Simulation summary

PBEsol+D3(BJ) predicts that Ba2N in P4/nmm has an electronic DOS in a window of about ±0.2 eV centered on the Fermi energy of 0.597 states/eV per atom.